Calculated properties

compound & symmetry & system & method & plasma frequency of the Drude term [eV] \\
\hline
Li2Mg2In & R3m & - & r2SCAN, from the optical spectrum & 5.63 \\
BrI2Se & No. 44 & wavelength: 633, thickness: 10 & r2SCAN, from the optical spectrum & 2.74 \\
P2TeZr3 & No. 166 & - & r2SCAN, from the optical spectrum & 3.58 \\
BaCaCu2Si2 & No. 164 & - & r2SCAN, from the optical spectrum & 4.77 \\
cubic strontium molybdate(IV) & No. 221 & - & r2SCAN, from the optical spectrum & 3.35 \\
KNb2O5 & No. 119 & wavelength: 633, thickness: 10 & PBEsol, from the optical spectrum & 3.13 \\
CaCu2O4Sr & No. 38 & - & r2SCAN, from the optical spectrum & 3.24 \\
SrPt3B2 & P6/mmm & - & r2SCAN, from the optical spectrum & 5.11 \\
MgPtSi & No. 216 & wavelength: 633, thickness: 10 & PBEsol, from the optical spectrum & 7.47 \\
Ta2CN & R-3m & - & r2SCAN, from the optical spectrum & 7.42 \\
Sc4Se5 & I4/m & - & r2SCAN, from the optical spectrum & 3.58 \\
Al4AuPd & No. 123 & wavelength: 633, thickness: 10 & PBE, from the optical spectrum & 7.78 \\